DFT results

## cubic zinc(II) sulfide, arsenic-for-sulfur substitution, optimal growth conditions for doping, As at -0.22 eV and S at -1.75 eV on a chemical-potential scale where the pure elements are 0
r2SCAN with HSE06 band edges + a polaron self-interaction correction results
remark: not checked against measurements
formation energy with Fermi level at valence band top (charge 0): 1.25 eV

## ferroelectric LiNbO3 (R3c), interstitial Cu, with the pure elements as reservoirs
hybrid DFT (HSE06) results
remark: a lower state may be missing; the guest may have taken a host atom's site; not checked against measurements
formation energy with Fermi level at valence band top (charge 0): 2.96 eV

## h-boron nitride, potassium-for-boron substitution, optimal growth conditions for doping, K at 0 eV and B at -1.77 eV on a chemical-potential scale where the pure elements are 0
r2SCAN+rVV10 with HSE06 band edges results
remark: not checked against measurements
formation energy with Fermi level at valence band top (charge -2): 12.89 eV

## alpha-Si3N4 (P31c), Sc on Si's site, on the 6c site with 4 N neighbours at a mean 1.74 Å, in the growth that favours it most, with chemical potentials relative to the elements of -3.33 eV for Sc and -1.6 eV for Si
r2SCAN with HSE06 band edges results
remark: not converged with the cell's size; not checked against measurements
formation energy with Fermi level at valence band top (charge +1): 2.90 eV
formation energy with Fermi level at valence band top (charge -1): 4.71 eV
formation energy with Fermi level in mid gap: 1.65 eV

## dicopper oxide (Pn-3m), zirconium-for-copper substitution, optimal growth conditions for doping, Zr at -8.1 eV and Cu at 0 eV on a chemical-potential scale where the pure elements are 0
r2SCAN with HSE06 band edges results
remark: not checked against measurements
formation energy with Fermi level at valence band top (charge +2): 4.41 eV
formation energy with Fermi level at valence band top (charge +1): 5.06 eV
formation energy with Fermi level in mid gap: 6.08 eV

## diamond (carbon), zirconium on a lattice site, optimal growth conditions for doping, Zr at -2.13 eV and C at 0.12 eV on a chemical-potential scale where the pure elements are 0
r2SCAN with HSE06 band edges results
remark: not converged with the cell's size; an unsure finite-size correction; not checked against measurements
formation energy with Fermi level at valence band top (charge +2): 15.44 eV

## diamond cubic Si (Fd-3m), I on Si's site, in the growth that favours it most, with chemical potentials relative to the elements of -1.06 eV for I and 0 eV for Si
r2SCAN with HSE06 band edges results
remark: not converged with the cell's size; the defect may not keep this charge in a larger cell; not checked against measurements
formation energy with Fermi level at valence band top (charge -1): 6.69 eV

## cubic dysprosium(III) oxide, interstitial nitrogen atom, best-case growth conditions for incorporation, μ_N = -1.03 eV with the elemental standard state as zero
r2SCAN with HSE06 band edges results
remark: a lower state may be missing; the guest's 4f shell is frozen; not checked against measurements
formation energy with Fermi level at valence band top (charge +3): 0.46 eV
formation energy with Fermi level at valence band top (charge +2): 1.20 eV
formation energy with Fermi level at valence band top (charge +1): 3.13 eV
formation energy with Fermi level at valence band top (charge 0): 4.94 eV
formation energy with Fermi level at valence band top (charge -1): 7.86 eV
formation energy with Fermi level at valence band top (charge -2): 11.42 eV

## wurtzite CdSe (P63mc), interstitial B, in the growth that favours it most, with chemical potentials relative to the elements of 0 eV for B
r2SCAN+rVV10 with HSE06 band edges results
remark: a lower state may be missing; not checked against measurements
formation energy with Fermi level at valence band top (charge +3): 0.57 eV
formation energy with Fermi level at valence band top (charge +1): 2.43 eV
formation energy with Fermi level at valence band top (charge 0): 3.94 eV
formation energy with Fermi level at valence band top (charge -1): 6.01 eV
formation energy with Fermi level in mid gap: 2.95 eV

## 2H-tungsten(IV) selenide, interstitial chlorine atom, best-case growth conditions for incorporation, μ_Cl = -1.2 eV with the elemental standard state as zero
r2SCAN+rVV10 with HSE06 band edges results
remark: a lower state may be missing; not converged with the cell's size; not checked against measurements
formation energy with Fermi level at valence band top (charge +1): 3.47 eV
formation energy with Fermi level at valence band top (charge -1): 3.94 eV
formation energy with Fermi level in mid gap: 3.19 eV

## zinc-blende GeSi, bromine-for-germanium substitution, using elemental reference phases for the atomic chemical potentials
hybrid DFT (HSE06) results
remark: not converged with the cell's size; not checked against measurements
formation energy with Fermi level at valence band top (charge -1): 4.74 eV

## rutile (titania), carbon-for-titanium substitution, optimal growth conditions for doping, C at -1.89 eV and Ti at -7.76 eV on a chemical-potential scale where the pure elements are 0
r2SCAN with HSE06 band edges results
remark: not checked against measurements
formation energy with Fermi level at valence band top (charge +4): -1.39 eV
formation energy with Fermi level at valence band top (charge +3): -0.16 eV
formation energy with Fermi level at valence band top (charge 0): 1.32 eV
formation energy with Fermi level in mid gap: 1.32 eV

## tetragonal BaTiO3 (P4mm), Nb on Ti's site, in the growth that favours it most, with chemical potentials relative to the elements of 0 eV for Nb and -1.22 eV for Ti
r2SCAN with HSE06 band edges results
remark: the perfect host is probably unstable at 0 K; not checked against measurements
formation energy with Fermi level at valence band top (charge +1): -3.06 eV
formation energy with Fermi level in mid gap: -1.40 eV

## zinc-blende GaP (F-43m), interstitial Cr, in the growth that favours it most, with chemical potentials relative to the elements of -0.14 eV for Cr
r2SCAN with HSE06 band edges results
remark: a lower state may be missing; the defect may not keep this charge in a larger cell; not checked against measurements
formation energy with Fermi level at valence band top (charge -2): 8.43 eV

## zinc-blende cadmium(II) sulfide (F-43m), interstitial molybdenum atom, best-case growth conditions for incorporation, μ_Mo = 0 eV with the elemental standard state as zero
r2SCAN with HSE06 band edges results
remark: a lower state may be missing; the defect may not keep this charge in a larger cell; an unsure finite-size correction; not checked against measurements
formation energy with Fermi level at valence band top (charge +5): 0.21 eV

## zirconium oxide (Pca2_1), arsenic-for-oxygen substitution, 4a position, first shell 3 Zr + 1 O at mean distance 2.23 Å, under the most favourable growth conditions, chemical potentials vs the elements: As -0.21 eV, O -4.37 eV
r2SCAN with HSE06 band edges results
remark: an unsure finite-size correction; not checked against measurements
formation energy with Fermi level at valence band top (charge +5): -7.89 eV
formation energy with Fermi level at valence band top (charge +4): -5.15 eV

## hafnium zirconate (Cmmm), boron-for-zirconium substitution, growth conditions Δμ_B = 0 eV and Δμ_Zr = 0 eV, measured from the elemental solids or gases
r2SCAN with HSE06 band edges results
remark: not checked against measurements
formation energy with Fermi level at valence band top (charge +3): 4.94 eV
formation energy with Fermi level at valence band top (charge +2): 6.25 eV
formation energy with Fermi level at valence band top (charge -1): 8.64 eV
formation energy with Fermi level in mid gap: 5.99 eV

## α-quartz germanium oxide (P3_121), interstitial carbon atom, using elemental reference phases for the atomic chemical potentials
hybrid DFT (HSE06) results
remark: a lower state may be missing; not converged with the cell's size; not checked against measurements
formation energy with Fermi level at valence band top (charge +4): -6.72 eV

## diamond-cubic germanium (Fd-3m), aluminum on a lattice site, optimal growth conditions for doping, Al at 0 eV and Ge at 0 eV on a chemical-potential scale where the pure elements are 0
r2SCAN with HSE06 band edges + a hydrogenic model with r2SCAN's band mass results
remark: an unsure finite-size correction; not checked against measurements
formation energy with Fermi level at valence band top (charge 0): 0.31 eV

## CuAu-ordered AlAs2Ga, interstitial molybdenum atom, ordered alloy, at the chemical-potential limit that minimizes the defect formation energy, μ_Mo = -0.13 eV referenced to the element
r2SCAN with HSE06 band edges results
remark: a lower state may be missing; not checked against measurements
formation energy with Fermi level at valence band top (charge +2): 2.16 eV
formation energy with Fermi level at valence band top (charge +1): 2.53 eV
formation energy with Fermi level at valence band top (charge 0): 3.39 eV
formation energy with Fermi level in mid gap: 3.39 eV

## Al7N8Sc (Cm), interstitial tantalum atom, ordered compound, μ_i set to the pure elements
hybrid DFT (HSE06) results
remark: a lower state may be missing; a hybrid suits this metal reservoir poorly; not checked against measurements
formation energy with Fermi level at valence band top (charge 0): 9.48 eV
formation energy with Fermi level at valence band top (charge -2): 18.58 eV

## 4H-carborundum (P6_3mc), titanium-for-carbon substitution, at the 2b Wyckoff position, CN = 4 (Si), d_avg = 1.88 Å, growth conditions most favourable for incorporation, Δμ(Ti) = -1.56 eV, Δμ(C) = -0.54 eV, zero = pure element
r2SCAN with HSE06 band edges results
remark: not converged with the cell's size; the defect may not keep this charge in a larger cell; an unsure finite-size correction; not checked against measurements
formation energy with Fermi level at valence band top (charge +4): 4.47 eV

## zinc-blende GaAs (F-43m), interstitial Pt, in the growth that favours it most, with chemical potentials relative to the elements of -0.94 eV for Pt
r2SCAN with HSE06 band edges results
remark: a lower state may be missing; not checked against measurements
formation energy with Fermi level at valence band top (charge +1): 2.61 eV
formation energy with Fermi level at valence band top (charge 0): 2.80 eV
formation energy with Fermi level in mid gap: 2.80 eV

## alpha-arsenic(III) telluride (C2/m), silicon-for-arsenic substitution, Wyckoff 4i, first shell of 6 Te, mean neighbour distance 2.87 Å, at the chemical-potential limit most favourable to the defect (Si: -0.28 eV, As: -0.02 eV, zero = pure element)
r2SCAN+rVV10 with HSE06 band edges results
remark: not checked against measurements
formation energy with Fermi level at valence band top (charge +1): 0.20 eV
formation energy with Fermi level at valence band top (charge 0): 0.61 eV
formation energy with Fermi level at valence band top (charge -1): 1.10 eV
formation energy with Fermi level in mid gap: 0.58 eV